First-principles data

At the DFT-r2SCAN level, orthorhombic Ta2VRu3 in No. 51 shows an ωp of 4.23 eV, a Fermi velocity vF (rms) of 4.20 ×10⁵ m/s, a product of electrical resistivity ρ and carrier mean free path λ of 12.1 ×10⁻¹⁶ Ω m², a min. plasma freq. of 2.41 eV, a maximum plasma frequency of 5.13 eV and a best-axis ρλ of 8.55 ×10⁻¹⁶ Ω m².
At the DFT-r2SCAN level, MgCu8In3 in P3m1 shows an ωp of 4.79 eV, a Fermi velocity vF (rms) of 7.20 ×10⁵ m/s, a product of electrical resistivity ρ and carrier mean free path λ of 17.2 ×10⁻¹⁶ Ω m², a min. plasma freq. of 3.46 eV, a maximum plasma frequency of 5.33 eV and a best-axis ρλ of 14.9 ×10⁻¹⁶ Ω m².
At the DFT-r2SCAN level, tetragonal Ca2Cu4Zn3Al in No. 115 shows an ωp of 5.84 eV, a Fermi velocity vF (rms) of 6.67 ×10⁵ m/s, a product of electrical resistivity ρ and carrier mean free path λ of 10.5 ×10⁻¹⁶ Ω m², a min. plasma freq. of 4.83 eV, a maximum plasma frequency of 6.29 eV and a best-axis ρλ of 8.95 ×10⁻¹⁶ Ω m².
According to DFT-r2SCAN, monoclinic Li2UZr2S6 in No. 12 has an ωp of 1.90 eV, a Fermi velocity vF (rms) of 2.87 ×10⁵ m/s, a product of electrical resistivity ρ and carrier mean free path λ of 41.6 ×10⁻¹⁶ Ω m², a min. plasma freq. of 1.21 eV, a maximum plasma frequency of 2.20 eV and a best-axis ρλ of 31.3 ×10⁻¹⁶ Ω m².
According to DFT-r2SCAN, hexagonal Sc2AuC in No. 194 has an ωp of 2.97 eV, a Fermi velocity vF (rms) of 3.38 ×10⁵ m/s, a product of electrical resistivity ρ and carrier mean free path λ of 20.3 ×10⁻¹⁶ Ω m², a min. plasma freq. of 1.63 eV, a maximum plasma frequency of 3.45 eV and a best-axis ρλ of 15.0 ×10⁻¹⁶ Ω m².
According to DFT-r2SCAN, orthorhombic LaAlSi2 in No. 62 has an ωp of 3.06 eV, a Fermi velocity vF (rms) of 4.10 ×10⁵ m/s, a product of electrical resistivity ρ and carrier mean free path λ of 23.2 ×10⁻¹⁶ Ω m², a min. plasma freq. of 2.31 eV, a maximum plasma frequency of 3.94 eV and a best-axis ρλ of 14.3 ×10⁻¹⁶ Ω m².
At the DFT-r2SCAN level, Ba2Zn3 in Cmce shows an ωp of 2.97 eV, a Fermi velocity vF (rms) of 3.53 ×10⁵ m/s, a product of electrical resistivity ρ and carrier mean free path λ of 21.5 ×10⁻¹⁶ Ω m², a min. plasma freq. of 2.43 eV, a maximum plasma frequency of 3.77 eV and a best-axis ρλ of 14.8 ×10⁻¹⁶ Ω m².
At the DFT-r2SCAN level, tetragonal CaRh2Ge2 in No. 129 shows an ωp of 3.93 eV, a Fermi velocity vF (rms) of 4.94 ×10⁵ m/s, a product of electrical resistivity ρ and carrier mean free path λ of 17.1 ×10⁻¹⁶ Ω m², a min. plasma freq. of 2.14 eV, a maximum plasma frequency of 4.57 eV and a best-axis ρλ of 12.8 ×10⁻¹⁶ Ω m².
At the DFT-r2SCAN level, Ca2MgCu2 in C2/c shows an ωp of 4.28 eV, a Fermi velocity vF (rms) of 5.47 ×10⁵ m/s, a product of electrical resistivity ρ and carrier mean free path λ of 16.1 ×10⁻¹⁶ Ω m², a min. plasma freq. of 3.99 eV, a maximum plasma frequency of 4.72 eV and a best-axis ρλ of 14.0 ×10⁻¹⁶ Ω m².
At the DFT-r2SCAN level, Cu2Si in Cmmm shows an ωp of 7.17 eV, a Fermi velocity vF (rms) of 9.71 ×10⁵ m/s, a product of electrical resistivity ρ and carrier mean free path λ of 9.77 ×10⁻¹⁶ Ω m², a min. plasma freq. of 6.85 eV, a maximum plasma frequency of 7.52 eV and a best-axis ρλ of 8.99 ×10⁻¹⁶ Ω m².
At the DFT-r2SCAN level, cubic TaAl12 in No. 204 shows an ωp of 3.57 eV, a Fermi velocity vF (rms) of 3.82 ×10⁵ m/s and a product of electrical resistivity ρ and carrier mean free path λ of 16.8 ×10⁻¹⁶ Ω m².
According to DFT-r2SCAN, tetragonal HfRh5In4 in No. 123 has an ωp of 3.61 eV, a Fermi velocity vF (rms) of 3.95 ×10⁵ m/s, a product of electrical resistivity ρ and carrier mean free path λ of 16.6 ×10⁻¹⁶ Ω m², a min. plasma freq. of 2.52 eV, a maximum plasma frequency of 4.04 eV and a best-axis ρλ of 12.6 ×10⁻¹⁶ Ω m².
At the DFT-r2SCAN level, cubic Ti3ZnC in No. 221 shows an ωp of 3.46 eV, a Fermi velocity vF (rms) of 3.34 ×10⁵ m/s and a product of electrical resistivity ρ and carrier mean free path λ of 13.9 ×10⁻¹⁶ Ω m².
According to DFT-r2SCAN, orthorhombic La3Ga11 in No. 71 has an ωp of 4.07 eV, a Fermi velocity vF (rms) of 6.90 ×10⁵ m/s, a product of electrical resistivity ρ and carrier mean free path λ of 22.1 ×10⁻¹⁶ Ω m², a min. plasma freq. of 4.01 eV, a maximum plasma frequency of 4.10 eV and a best-axis ρλ of 21.3 ×10⁻¹⁶ Ω m².
At the DFT-r2SCAN level, orthorhombic Sc5Ni4Ge4Si2 in No. 71 shows an ωp of 2.01 eV, a Fermi velocity vF (rms) of 2.77 ×10⁵ m/s, a product of electrical resistivity ρ and carrier mean free path λ of 38.5 ×10⁻¹⁶ Ω m², a min. plasma freq. of 1.51 eV, a maximum plasma frequency of 2.60 eV and a best-axis ρλ of 25.5 ×10⁻¹⁶ Ω m².
According to DFT-r2SCAN, tetragonal TiCo4Ge6 in No. 121 has an ωp of 2.66 eV, a Fermi velocity vF (rms) of 2.89 ×10⁵ m/s, a product of electrical resistivity ρ and carrier mean free path λ of 21.6 ×10⁻¹⁶ Ω m², a min. plasma freq. of 2.25 eV, a maximum plasma frequency of 3.34 eV and a best-axis ρλ of 14.8 ×10⁻¹⁶ Ω m².
At the DFT-r2SCAN level, tetragonal Sr4PtAg in No. 123 shows an ωp of 3.14 eV, a Fermi velocity vF (rms) of 4.82 ×10⁵ m/s, a product of electrical resistivity ρ and carrier mean free path λ of 25.9 ×10⁻¹⁶ Ω m², a min. plasma freq. of 3.09 eV, a maximum plasma frequency of 3.26 eV and a best-axis ρλ of 24.4 ×10⁻¹⁶ Ω m².
At the r²SCAN+rVV10 level, monoclinic CrTeSe4 in No. 10 shows an ωp of 1.73 eV, a Fermi velocity vF (rms) of 3.14 ×10⁵ m/s, a product of electrical resistivity ρ and carrier mean free path λ of 56.5 ×10⁻¹⁶ Ω m², a min. plasma freq. of 1.43 eV, a maximum plasma frequency of 2.07 eV and a best-axis ρλ of 40.4 ×10⁻¹⁶ Ω m².
At the DFT-r2SCAN level, hexagonal Sc4ZnSnN2 in No. 187 shows an ωp of 3.32 eV, a Fermi velocity vF (rms) of 3.14 ×10⁵ m/s, a product of electrical resistivity ρ and carrier mean free path λ of 18.3 ×10⁻¹⁶ Ω m², a min. plasma freq. of 1.40 eV, a maximum plasma frequency of 3.94 eV and a best-axis ρλ of 13.3 ×10⁻¹⁶ Ω m².
At the DFT-r2SCAN level, orthorhombic ScRuCuIn in No. 47 shows an ωp of 5.19 eV, a Fermi velocity vF (rms) of 5.78 ×10⁵ m/s, a product of electrical resistivity ρ and carrier mean free path λ of 11.2 ×10⁻¹⁶ Ω m², a min. plasma freq. of 4.57 eV, a maximum plasma frequency of 5.54 eV and a best-axis ρλ of 10.3 ×10⁻¹⁶ Ω m².
According to r²SCAN+rVV10, rhombohedral La2FeCo in No. 160 has an ωp of 2.94 eV, a Fermi velocity vF (rms) of 3.68 ×10⁵ m/s, a product of electrical resistivity ρ and carrier mean free path λ of 21.8 ×10⁻¹⁶ Ω m², a min. plasma freq. of 2.48 eV, a maximum plasma frequency of 3.14 eV and a best-axis ρλ of 19.4 ×10⁻¹⁶ Ω m².
At the r²SCAN+rVV10 level, monoclinic Tl3Sc2CrTe6 in No. 12 shows an ωp of 1.06 eV, a Fermi velocity vF (rms) of 3.30 ×10⁵ m/s, a product of electrical resistivity ρ and carrier mean free path λ of 173 ×10⁻¹⁶ Ω m², a min. plasma freq. of 0.80 eV, a maximum plasma frequency of 1.35 eV and a best-axis ρλ of 99.2 ×10⁻¹⁶ Ω m².
According to DFT-r2SCAN, orthorhombic BaMgPd2 in No. 59 has an ωp of 3.68 eV, a Fermi velocity vF (rms) of 5.98 ×10⁵ m/s, a product of electrical resistivity ρ and carrier mean free path λ of 23.1 ×10⁻¹⁶ Ω m², a min. plasma freq. of 2.12 eV, a maximum plasma frequency of 4.53 eV and a best-axis ρλ of 16.6 ×10⁻¹⁶ Ω m².
According to DFT-r2SCAN, IrGe2 in Pnnm has an ωp of 5.03 eV, a Fermi velocity vF (rms) of 6.58 ×10⁵ m/s, a product of electrical resistivity ρ and carrier mean free path λ of 13.4 ×10⁻¹⁶ Ω m², a min. plasma freq. of 3.75 eV, a maximum plasma frequency of 6.77 eV and a best-axis ρλ of 7.86 ×10⁻¹⁶ Ω m².
At the DFT-r2SCAN level, SrPd3Si in P4/nmm shows an ωp of 3.53 eV, a Fermi velocity vF (rms) of 5.33 ×10⁵ m/s, a product of electrical resistivity ρ and carrier mean free path λ of 22.5 ×10⁻¹⁶ Ω m², a min. plasma freq. of 3.22 eV, a maximum plasma frequency of 4.08 eV and a best-axis ρλ of 17.5 ×10⁻¹⁶ Ω m².
According to DFT-r2SCAN, tetragonal Pt4AgZn5 in No. 123 has an ωp of 6.99 eV, a Fermi velocity vF (rms) of 11.1 ×10⁵ m/s, a product of electrical resistivity ρ and carrier mean free path λ of 12.1 ×10⁻¹⁶ Ω m², a min. plasma freq. of 6.49 eV, a maximum plasma frequency of 7.89 eV and a best-axis ρλ of 10.7 ×10⁻¹⁶ Ω m².
According to DFT-r2SCAN, Cu2AgAu4 in Pbam has an ωp of 6.89 eV, a Fermi velocity vF (rms) of 10.3 ×10⁵ m/s, a product of electrical resistivity ρ and carrier mean free path λ of 11.2 ×10⁻¹⁶ Ω m², a min. plasma freq. of 6.15 eV, a maximum plasma frequency of 7.78 eV and a best-axis ρλ of 8.99 ×10⁻¹⁶ Ω m².
At the DFT-r2SCAN level, orthorhombic Ca2CuAg3 in No. 69 shows an ωp of 5.53 eV, a Fermi velocity vF (rms) of 8.56 ×10⁵ m/s, a product of electrical resistivity ρ and carrier mean free path λ of 14.4 ×10⁻¹⁶ Ω m², a min. plasma freq. of 4.71 eV, a maximum plasma frequency of 5.93 eV and a best-axis ρλ of 12.5 ×10⁻¹⁶ Ω m².
According to DFT-r2SCAN, Ni2FeS4 in Imma has an ωp of 2.44 eV, a Fermi velocity vF (rms) of 3.07 ×10⁵ m/s, a product of electrical resistivity ρ and carrier mean free path λ of 27.1 ×10⁻¹⁶ Ω m², a min. plasma freq. of 2.33 eV, a maximum plasma frequency of 2.53 eV and a best-axis ρλ of 25.5 ×10⁻¹⁶ Ω m².
At the DFT-r2SCAN level, tetragonal HfPd5Si in No. 123 shows an ωp of 3.02 eV, a Fermi velocity vF (rms) of 5.22 ×10⁵ m/s, a product of electrical resistivity ρ and carrier mean free path λ of 34.6 ×10⁻¹⁶ Ω m², a min. plasma freq. of 2.90 eV, a maximum plasma frequency of 3.08 eV and a best-axis ρλ of 33.6 ×10⁻¹⁶ Ω m².
According to DFT-r2SCAN, tetragonal Sc4Ru3Al in No. 123 has an ωp of 4.60 eV, a Fermi velocity vF (rms) of 4.93 ×10⁵ m/s, a product of electrical resistivity ρ and carrier mean free path λ of 12.4 ×10⁻¹⁶ Ω m², a min. plasma freq. of 4.53 eV, a maximum plasma frequency of 4.75 eV and a best-axis ρλ of 12.2 ×10⁻¹⁶ Ω m².
At the DFT-r2SCAN level, hexagonal ZnSc4N2S in No. 187 shows an ωp of 2.85 eV, a Fermi velocity vF (rms) of 2.96 ×10⁵ m/s, a product of electrical resistivity ρ and carrier mean free path λ of 20.5 ×10⁻¹⁶ Ω m², a min. plasma freq. of 1.41 eV, a maximum plasma frequency of 3.35 eV and a best-axis ρλ of 15.7 ×10⁻¹⁶ Ω m².